Computed values

compound & system & functional & remark & result \\
\hline
Ni + Tc system (two neutral atoms in free space) & interaction energy as a fraction of the bare internuclear repulsion, lowest state identified & scalar-relativistic r2SCAN & not checked against measurements & φ(r = 0.7 Å) 0.0220; φ(r = 0.8 Å) 0.0142 \\
Pd + Hg system (two neutral atoms in free space) & interaction energy as a fraction of the bare internuclear repulsion, lowest state identified & scalar-relativistic r2SCAN & not checked against measurements & φ(r = 1.5 Å) 0.000979; φ(r = 1.6 Å) 0.000664; φ(r = 1.8 Å) 0.000276; φ(r = 2 Å) 8.44e-05; φ(r = 2.2 Å) -2.95e-06; φ(r = 2.4 Å) -3.72e-05 \\
Sr + Hg system (two neutral atoms in free space) & interaction energy as a fraction of the bare internuclear repulsion, lowest state identified & scalar-relativistic r2SCAN & not checked against measurements & φ(r = 0.8 Å) 0.0125; φ(r = 0.9 Å) 0.00865; φ(r = 1 Å) 0.00603; φ(r = 1.1 Å) 0.00427; φ(r = 1.2 Å) 0.00306; φ(r = 1.3 Å) 0.00222 \\
an isolated pair of neutral Ge and Bi atoms & lowest electronic state found, the interaction energy over the bare nuclei's repulsion & scalar-relativistic r2SCAN & not checked against measurements & φ(r = 0.8 Å) 0.0124; φ(r = 0.9 Å) 0.00857; φ(r = 1 Å) 0.00589 \\